First-principles data

At the r2SCAN level, BO3Sc [P21, No. 4] shows a computed E_gap of 4.60 eV.
At the r2SCAN level, As4BaGe2Rh2 [P21, No. 4] shows a computed E_gap of 0.00 eV.
At the r2SCAN level, MgNi2Pd9Te2 [P4/mmm] shows a computed E_gap of 0.00 eV.
According to r2SCAN, Ba2Sn2Te [I4/mmm] has a computed E_gap of 0.00 eV.
At the r2SCAN level, Ni2Zr [Fd-3m, No. 227] shows a computed E_gap of 0.00 eV.
According to r2SCAN+rVV10, Sr2TaP2 [Pnma] has a computed E_gap of 0.00 eV.
At the r2SCAN level, Zn2MoO5 [C2/c] shows a computed E_gap of 2.63 eV.
According to r2SCAN+rVV10, Bi2FeTe5 [C2/m] has a computed E_gap of 0.00 eV.
At the HSE06 level, B6Bi2O9 [P321, No. 150] shows a computed E_gap of 1.09 eV.
At the r2SCAN level, Cr4LuScSi4 [P4/mmm, No. 123] shows a computed E_gap of 0.00 eV.
According to r2SCAN+U, YCuFeO4 [P2/m] has a computed E_gap of 1.70 eV.
According to r2SCAN, Al2BMn2Y [P4/mmm, No. 123] has a computed E_gap of 0.00 eV.
At the HSE06 level, KSrSb [F-43m] shows a computed E_gap of 1.94 eV.
According to r2SCAN, N2OSr4 [Pnma, No. 62] has a computed E_gap of 1.57 eV.
According to r2SCAN, CaGa2O5Pt [P21/m, No. 11] has a computed E_gap of 1.48 eV.
At the HSE06 level, CsAlCl3 [R-3m] shows a computed E_gap of 4.94 eV.
According to HSE06, CoO4Zn3 [P3m1, No. 156] has a computed E_gap of 1.97 eV.
At the HSE06 level, CsRb2TlAt4 [P4/mmm] shows a computed E_gap of 2.89 eV.
At the r2SCAN+rVV10 level, YSc3Te6 [Pm] shows a computed E_gap of 0.39 eV.
At the HSE06 level, Mg2Mn3O8 [R-3m, No. 166] shows a computed E_gap of 4.11 eV.
According to HSE06, Bi7CoO6(BO3)4 [P1] has a computed E_gap of 2.58 eV.
According to r2SCAN, ThFe [Cmcm] has a computed E_gap of 0.00 eV.
According to r2SCAN, Tb2Tc2O7 [Fd-3m] (remark: 4f levels left out) has a computed E_gap of 1.50 eV.
At the r2SCAN level, CuMn2AlTe4 [I-42m] shows a computed E_gap of 1.60 eV.
At the r2SCAN level, Sr4CoN3 [Pmmm] shows a computed E_gap of 0.00 eV.
At the r2SCAN level, PdRh2Si3 [P21/c, No. 14] shows a computed E_gap of 0.00 eV.
At the r2SCANh level, Ba3Sm4O9 [R3] (remark: 4f levels left out) shows a computed E_gap of 4.44 eV.
At the r2SCAN level, CTi4 [R-3m, No. 166] (no spin) shows a computed E_gap of 0.00 eV.
According to r2SCAN+rVV10, FNbO4Se [C2/c, No. 15] has a computed E_gap of 2.69 eV.
According to PBE0, Li2AgF6 [P42/mnm] has a computed E_gap of 3.13 eV.
At the r2SCAN level, N5Sc4Ti [I4/mmm, No. 139] shows a computed E_gap of 0.00 eV.
At the r2SCAN+U level, Co2MnO3 [Imm2, No. 44] shows a computed E_gap of 0.90 eV.